{"formula": "W3Mo2Ru intermetallic", "sg": "P4/mmm", "xc": "PET-OMAD-S (machine-learned potential)", "bulk modulus B_0 [GPa]": 289}
{"formula": "SrRh3Sn2 intermetallic", "sg": "P6mm", "xc": "PET-OMat-S (machine-learned potential)", "bulk modulus B_0 [GPa]": 106}
{"formula": "titanium niobium antimonide Ti2NbSb", "sg": "P4/mmm", "xc": "MACE-MPA-0 (machine-learned potential)", "bulk modulus B_0 [GPa]": 137}
{"formula": "Ga2AlN2Sb", "sg": "P3m1", "xc": "MACE-MPA-0 (machine-learned potential)", "remark": "doubtful: the cell is unstable against strain in DFT", "bulk modulus B_0 [GPa]": 57}
{"formula": "rubidium gold sulfide RbAu3S2", "sg": "P-3m1", "xc": "DFT-PBEsol", "bulk modulus B_0 [GPa]": 14}
{"formula": "zirconium tantalum niobium oxide Zr2Ta3Nb3O12", "sg": "P1", "xc": "DFT-PBEsol", "bulk modulus B_0 [GPa]": 145}
{"formula": "Ti2NiPd", "sg": "P4mm", "xc": "PET-OMat-S (machine-learned potential)", "bulk modulus B_0 [GPa]": 132}
{"formula": "Sn2GeSe3", "sg": "P3m1", "xc": "DFT-PBEsol", "bulk modulus B_0 [GPa]": 49}